First-principles data

HISS gives substitutional Cl on the C site complexed with a vacant Si site in 4H-SiC (C_h–Si_k site pair, total magnetization 1 μ_B (q = 0) and 0 μ_B (q = -1)) (remark: this method missed its lab check) a transition level above valence band (0/-1) of 2.30 eV and a transition level below conduction band (0/-1) of 1.38 eV. DD-r2SCAN gives substitutional N on the O site complexed with substitutional N on the O site in m-HfO2 (3-fold Hf-coordinated O site (mean distance 2.08 Å) and 3-fold Hf-coordinated O site (mean distance 2.08 Å), total magnetic moment 0 μB for q = 0 and 1 μB for q = -1, metastable configuration for q = -1) (remark: it has rearranged away from the named sites; one charge is never the lowest (negative U); the host also self-traps holes; such values missed their lab check) a vertical emission energy if radiative (hole capture at charge -1) of 4.08 eV and a vertical photoionization energy (hole release from charge 0) of 6.58 eV. r2SCAN meta-GGA gives the 18 O atoms (those within 4 Å of the defect) at an O vacancy with one H 2.2 Å away (charge -1; as H on metal; the missing O was bonded to 2 Ga and 1 Zn; the metals nearest to the vacant site are Ga at 1.6 Å, Ga at 1.6 Å, Zn at 2.1 Å, Ga at 3.2 Å and Zn at 3.4 Å) in amorphous phase of InGaZnO4 (3 K/ps quench) (remark: not checked against measurements; a learned potential made the glass; metals trap two of the electrons, and in HSE06 such forms are almost never as stable as charge +1; without the cell's charged background, about 0.2 eV higher per unit of positive charge) a mean initial-state O 1s binding-energy shift (relative to the same atoms without the defect) of -0.13 eV. r2SCAN meta-GGA gives an O atom (bonded to 4 In and 1 Zn; 2.33 Å from the defect) at an O vacancy holding one H (charge -1; as H on metal; the missing O was bonded to 3 In; nearest metals In at 1.7 Å, In at 2.3 Å, In at 2.5 Å, In at 3.0 Å and In at 3.0 Å) in amorphous In-Zn oxide (In:Zn = 2:1) (remark: not checked against measurements; a learned potential made the glass; the structure isn't a minimum in HSE06; it may ionize in a larger cell; metals trap two of the electrons, and in HSE06 such forms are almost never as stable as charge +1; without the cell's charged background, about 0.2 eV higher per unit of positive charge; with the core hole its sign may differ) an initial-state O 1s binding-energy shift (relative to its element's mean in the defect-free film) of 0.29 eV and an initial-state O 1s binding-energy shift (relative to the same atom without the defect) of 0.22 eV. r2SCAN-D4/SMD//B3LYP-D4 gives H3PO4-assisted hydrolysis of the Ge–Ge bond in the germanium cluster model Ge(OH)3-GeH3 in aqueous solution (3 additional explicit water molecules, 1 M etchant, associative mechanism) (remark: this method missed its lab check; the change with temperature is unreliable; ωB97M-V's barriers for Ge and SiGe are far above those from measured etch rates) a log10 of the Eyring rate per bond in s⁻¹ (80 °C, 1 mol/L of etchant) of -11.0 and a log10 of the Eyring rate per bond in s⁻¹ (160 °C, 1 mol/L of etchant) of -8.5. r2SCAN meta-GGA gives N on As's site next to Si on As's site in zinc-blende GaAs (F-43m) (charge -1, Cs symmetry, local vibrational mode: the 3rd highest of 6) an isotope shift of the harmonic wavenumber (¹⁵N in place of ¹⁴N at the defect's N) of -13.3 cm-1. PBEsol on r2SCAN geometries gives Bi on W's site in amorphous WSi2 (mean over sites) (remark: not checked against measurements; a learned potential made the glass; some hops don't start from their lowest state; some hops differ from the host atom's; other atoms move most in some hops; some hops end in hardly any well; sites were chosen for an easy hop of the host's atom) an activation energy of the vacancy hop relative to W's own (barrier difference less binding) of -2.59 eV. optB88-vdW//rev-vdW-DF2 predicts that the reaction Si3H8* → SiH3SiHSiH3* + H* on Si-terminated MnP-type RhSi(011) (axes b < a < c) precovered with 4.4 PF3 per nm² (supercell area of 1.58 nm²) (remark: the same calculation in rev-vdW-DF2 missed its lab check on clean surfaces' barriers; an adsorbed state may be short-lived) has a reverse activation barrier from the separately adsorbed products of 0.44 eV. HSE06 on r2SCAN+rVV10 geometries predicts that γ-InSe (R3m) doped with Si on 3.12% of the In sites (5.3×10²⁰ cm⁻³) (bulk layered crystal, periodic neutral dopants, site beside 3 Se and 1 In (upper half of its layer, along z), undoped r2SCAN+rVV10 lattice, site symmetry 3m, no SOC) (remark: not checked against measurements) has a calculated band gap of the undoped host of 1.118 eV. PBEsol ΔSCF on r2SCAN+rVV10 geometries predicts that a surface N atom (bonded to H and Si, and to Si of the adsorbate; donating an H bond to N; level with the adsorbate-free surface's top heavy atom) beside the adsorbed product of the step N-Si(SiCl3)Cl2* + N2H4 → N-Si(SiCl3)Cl(NHNH2)* + HCl (earlier: Si2Cl6 binds at N-H and loses Cl as HCl; SiCl3 = trichlorosilyl) on β-Si3N4(0001) with 6.0 NH2 and 6.0 NH per nm² (coverage 0.67 per nm²) (remark: its lab check passed, but had no case like this; the product may have lower forms) has a core-level N 1s binding energy (from the vacuum level of the adsorbate-free surface, calibrated to one measured line) of 401.66 eV and a core-level N 1s binding-energy shift (relative to the substrate's own line) of 1.11 eV. harmonic transition-state theory on r2SCAN+rVV10//rev-vdW-DF2 gives the reaction CH3CH2I* → C2H5* + I* on Mo(110) precovered with 1.7 C6H6 per nm² (1.75 nm² cell) (remark: the same calculation in rev-vdW-DF2 missed its lab check on clean surfaces' barriers; any barrier to entering the layer is left out; further bonds break past the saddle) a log10 of the reaction probability per collision from the gas (300 °C, if the layer doesn't block it) of 0.0. HISS predicts that O at an interstitial site in amorphous In-Ga-Zn oxide (In:Ga:Zn = 3:1:1 at. ratio) (site whose q = 0 relaxed structure is a peroxide, cation distances 1.99 Å (Zn) and 2.18 Å (In) for one O, 2.15, 2.24 and 2.64 Å (all In) for the other) (remark: a learned potential made the glass; not checked against measurements, and a related check on crystals missed; one site in one model; includes a lasting rearrangement of the glass) has a transition level below conduction band (0/-2) of 0.88 eV and a transition level above valence band (0/-2) of 2.19 eV. r2SCAN+rVV10 gives O-deficient orthorhombic Pca2_1 HfO2 with uncompensated vacancies on 3.12% of the O sites ((001) film at -2% biaxial strain, Hf32O62 cell, lowest unconstrained path found for polarization reversal in 32 formula units) a volume per cation site (at the transition state) of 32.10 Å³ and a calculated band gap (at the transition state) of 1.71 eV. LAK on r2SCAN geometries predicts that an O atom (bonded to 2 In and 2 Zn; 3.52 Å from the defect) at an O vacancy with one H 2.6 Å away (charge -1; as H on metal; the missing O was bonded to 2 In and 2 Zn; the metals nearest to the vacant site are Zn at 1.6 Å, In at 1.9 Å, In at 2.1 Å, Zn at 2.5 Å and Zn at 3.5 Å) in amorphous In-Ga-Zn-O (In:Ga:Zn = 2:1:1) (remark: such values missed their lab check; a learned potential made the glass; metals trap two of the electrons, and in HSE06 such forms are almost never as stable as charge +1) has a quadrupole coupling C_Q of ¹⁷O of -2.56 MHz. DD-r2SCAN gives substitutional Al on the Si site complexed with substitutional Al on the Si site in low quartz (SiO2) (minimum-energy configuration at every charge state) (remark: the supercell may bias an open shell's anisotropy; not checked against measurements) a lowest principal value of the elastic dipole (positive if it expands the crystal) (charge -1, Fermi level at the valence band top) of 1.2 eV, a middle principal value of the elastic dipole (positive if it expands the crystal) (charge -1, Fermi level at the valence band top) of 4.1 eV and a highest principal value of the elastic dipole (positive if it expands the crystal) (charge -1, Fermi level at the valence band top) of 7.1 eV. TASK predicts that interstitial O near the a-SiO2/a-InGaZnO4 interface (model 2) (amorphous SiO2 layer, 0.4 Å away from interface 2, bonded to 2 oxygen when the charge is +2, and to 1 silicon and 2 zinc when it is -2) (remark: one site in one model; shallow levels aren't counted; includes a wider rearrangement of the stack; the defect moves or rebonds away from this site) has a stable charge with the Fermi level at the VBM of amorphous InGaZnO4 of 1 e and a stable charge with the Fermi level at the CBM of amorphous InGaZnO4 of -2 e. DD-PBE0 on HSE06 geometries gives substitutional Y on the Hf site complexed with interstitial H in HfZrO4 (Pc, monoclinic) (polar orthorhombic phase, Hf and Zr in alternate (001) planes, charge -1, spin 1/2, about C1 symmetry, nucleus: Zr with 7 O at 2.03 to 2.30 Å, 3.55 Å from the atom with the most spin) (remark: hardly checked against measurements for such a metal; this charge is never the stable one; the orbital term is left out, and may be large; the isotropic part lacks core polarization) an axial ⁹¹Zr hyperfine coupling b (A∥ = a + 2b) of -0.72 MHz. harmonic transition-state theory on r2SCAN+rVV10//rev-vdW-DF2 predicts that the reaction Ir(acac)(CO)2* → Ir(acac)(CO)* + CO* on Ir(111) precovered with 5.6 CO per nm² (1.61 nm² cell, acac: acetylacetonate) (remark: the same calculation in rev-vdW-DF2 missed its lab check on clean surfaces' barriers; may be too fast, as any rise to the separated fragments isn't counted) has a log10 of the forward rate constant in s⁻¹ (200 °C) of 7.0, a log10 of the forward rate constant in s⁻¹ (300 °C) of 8.2, a log10 of the forward rate constant in s⁻¹ (400 °C) of 9.0 and a log10 of the reaction probability per collision from the gas (300 °C, if the layer doesn't block it) of 0.0. HSE06 on r2SCAN geometries gives an O atom (neighbours Ga at 1.79 Å (which has 4 O), Ga at 1.91 Å (5 O), In at 2.11 Å (5 O), In at 2.51 Å (6 O); 2.61 Å from the defect) at interstitial H (charge -1; as H on metal; nearest metals Ga at 1.6 Å, In at 2.5 Å, Ga at 2.7 Å, Ga at 2.8 Å and In at 3.5 Å) in amorphous In-Ga oxide (In:Ga = 1:2) (remark: such values missed their lab check; a learned potential made the glass; usually not the lowest form at this charge; includes a lasting rearrangement of the glass) a quadrupole coupling C_Q of ¹⁷O of 3.09 MHz and a field-gradient asymmetry η of 0.73. r2SCAN ΔSCF on r2SCAN+rVV10 geometries predicts that a C atom (in a molecule with no bond to the surface; bonded to 3 H and Si; 3.2 Å above the adsorbate-free surface's top heavy atom; one of 2 alike) of intact adsorbed SiMe3(OMe) on Ru(0001), with a quarter layer of O in hcp hollows (2×2) (coverage 0.99 per nm²) (remark: its lab check passed, but had no case like this; the hole is probably overscreened in this small cell) has a core-level C 1s binding energy (from the Fermi level, calibrated to one measured line) of 284.50 eV. r2SCAN+rVV10//rev-vdW-DF2 gives Ni(CH2CHCH2)Cp adsorbed on Si-terminated NiSi2(111) precovered with 7.8 Cl per nm² (supercell area of 1.15 nm²) (remark: the same calculation in rev-vdW-DF2 missed its lab check on clean surfaces; it binds differently on the clean surface) a change in adsorption energy from the clean surface (positive if weaker) of 1.21 eV. ωB97X-D3(BJ) predicts that the gas-phase protolysis AlH(CH3)2 + CH3CH2OH → Al(CH3CH2O)(CH3)2 + H2 has a Al-H distance (reacting bond in the first reactant) of 1.59 Å, a Al-H Mayer bond order (reacting bond in the first reactant) of 0.94, a Hirshfeld charge on the Al in the first reactant of 0.55 e, a H-O distance (reacting bond in the second reactant) of 0.96 Å and a H-O Mayer bond order (reacting bond in the second reactant) of 0.98. rev-vdW-DF2 predicts that the reaction Cu(hfac)(cod)* → Cu(CF3C(O)CC(CF3)O)(cod)* + H* on Al-terminated θ-CuAl2(001) precovered with 1.6 hfac per nm² (1.83 nm² cell, cod: 1,5-cyclooctadiene, hfac: hexafluoroacetylacetonate) (remark: this method missed its lab check on clean surfaces' barriers; the surface itself rearranges; the layer rearranges into a higher form than its reference, and a lower one may exist; the clean surface was searched harder than the layer; it binds differently on the clean surface) has an energy of the transition state less that on the clean surface, both relative to the gas of 0.77 eV. RPBE//r2SCAN+rVV10 gives the etch step CH3F(g) → CH3 (on 1 O) + F (on 1 Ti), with the surface's Ti-O parted (CH3F breaking its C-F bond) on bare anatase TiO2(001) (1.28 nm² cell) (remark: not checked against measurements; a higher saddle may lie on the way; the saddle covers only a later part of the step; the saddle covers only part of the step; the surface is metastable, as it has a lower form) a reverse barrier of 3.01 eV.